Simulation summary

* GdMnSi (P4/nmm, no. 129): GGA-PBEsol cell parameter a 3.902 Å, length of lattice vector c 7.066 Å [measured: a = 4.009, c = 7.183 Å (PbFCl type)]
* Cr8Co (C2/m): r²SCAN cell parameter a 8.931 Å, lattice parameter b 8.470 Å, length of lattice vector c 2.828 Å, density 7.773 g/cm³, mean nearest-neighbor separation 2.438 Å, average distance d_avg from Co to the 8 nearest atoms 2.451 Å
* beta-GaSe (P63/mmc), Ir substituting for Ga, 1 in 16: r2SCAN+D3(BJ) cell parameter a 3.769 Å, length of lattice vector c 15.92 Å, average distance from the dopant site to its 4 nearest neighbors 2.380 Å, volume change per atom -0.530 %
* AsIn3NP (Cm, no. 8), O at the P position (site 1 of 2), 1/6 substitution: r²SCAN cell parameter a 13.12 Å, lattice parameter b 3.973 Å, length of lattice vector c 11.17 Å, average distance from the dopant site to its 4 nearest neighbors 2.273 Å, volume change per atom -2.195 %
* scheelite-type zirconium silicate, B at the Si position, 1/10 substitution: r²SCAN cell parameter a 4.718 Å, length of lattice vector c 10.53 Å, average distance from the dopant site to its 4 nearest neighbors 1.503 Å, volume change per atom -0.844 %
* LaIr4B4 (P42/n): r²SCAN cell parameter a 7.718 Å, length of lattice vector c 3.959 Å [measured: a = 7.672, c = 3.974 Å (NdCo4B4 type, X-ray diffraction)]
* Hf3RhCu2Al3 (P31m): r²SCAN cell parameter a 6.481 Å, length of lattice vector c 4.046 Å
* Pt2SiSr (P3_212, no. 153): r²SCAN cell parameter a 6.157 Å, length of lattice vector c 7.406 Å
* Cd6MgSe3Te4 (R3m, no. 160), Bi at the Cd position (site 5 of 6), 1/18 substitution: r²SCAN cell parameter a 4.530 Å, length of lattice vector c 77.08 Å, average distance from the dopant site to its 4 nearest neighbors 3.028 Å, volume change per atom 1.544 %
* A15 Mo3Al (Pm-3n), Sc substituting for Al, 1 in 8: r²SCAN cell parameter a 4.970 Å, average distance from the dopant site to its 12 nearest neighbors 2.822 Å, volume change per atom 1.265 %
* Sb2SeTe2 (P21/m): r2SCAN+D3(BJ) cell parameter a 7.292 Å, lattice parameter b 4.200 Å, length of lattice vector c 10.48 Å
* CaYNi2As2 (P-3m1): r²SCAN cell parameter a 4.008 Å, length of lattice vector c 8.068 Å
* In7S8Zr (Cm, no. 8), two solute atoms near each other: GGA-PBEsol cell parameter a 7.824 Å, lattice parameter b 15.57 Å, length of lattice vector c 11.93 Å, minimum distance between the two zirconium atoms 4.117 Å
* Y2HfP3 (I4/mmm): r²SCAN cell parameter a 3.905 Å, length of lattice vector c 16.48 Å
* Al2C3HfTi4 (R3m, no. 160), Si at the Al position (next to 6 Al, 3 Hf and 3 Ti), 1/8 substitution: r²SCAN cell parameter a 3.108 Å, length of lattice vector c 48.63 Å, average distance from the dopant site to its 12 nearest neighbors 2.993 Å, volume change per atom -0.802 %
* hexagonal GeSb4Te7 (P-3m1), P substituting for Sb (site 2 of 2), 1 in 12: r2SCAN+rVV10 cell parameter a 4.255 Å, length of lattice vector c 23.86 Å, average distance from the dopant site to its 6 nearest neighbors 2.951 Å, volume change per atom -0.844 %
* ClNa3O4W (P4/nmm, no. 129), S at the O position, 1/16 substitution: HSE cell parameter a 7.631 Å, length of lattice vector c 5.414 Å, mean distance between the dopant and the closest atom 2.198 Å, volume change per atom 3.910 %
* Zn2SeTe (P1): r²SCAN cell parameter a 4.172 Å, lattice parameter b 7.208 Å, length of lattice vector c 7.211 Å
* MgAg2SiTe4 (I-42m): r²SCAN cell parameter a 6.290 Å, length of lattice vector c 12.64 Å, density 5.170 g/cm³, mean nearest-neighbor separation 2.637 Å, average distance d_avg from Te to the 4 nearest atoms 2.733 Å
* Co7Fe (P-6m2, no. 187): r²SCAN cell parameter a 2.471 Å, length of lattice vector c 16.36 Å
* AuBa2BrS2 (R-3m, no. 166): GGA-PBEsol cell parameter a 5.043 Å, length of lattice vector c 30.02 Å, density 4.639 g/cm³, mean nearest-neighbor separation 2.734 Å, average distance d_avg from Br to the 12 nearest atoms 3.765 Å
* GaMgNbOs (F-43m, no. 216): r²SCAN cell parameter a 6.272 Å, density 10.15 g/cm³, mean nearest-neighbor separation 2.716 Å, shortest nearest-neighbor distance 2.716 Å
* Ta4CoP (I422), C substituting for P, 1 in 4: r²SCAN cell parameter a 6.053 Å, length of lattice vector c 4.934 Å, average distance from the dopant site to its 10 nearest neighbors 2.502 Å, volume change per atom -1.820 %
* Sr2TiRuO6 (Fm-3m), Bi substituting for Ru, 1 in 4: r²SCAN cell parameter a 7.957 Å, average distance from the dopant site to its 6 nearest neighbors 2.251 Å, volume change per atom 4.880 %